DFT-r2SCAN predicts that H interstitial in amorphous In-La-O (In:La = 5:1) (remark: a learned potential made the glass; not checked against measurements; some of its traps are shallow in r2SCAN, and may ionise in a larger cell) has a s.d. over sites of ΔE(hydride → OH next to two trapped electrons) for q = -1 of 0.29 eV.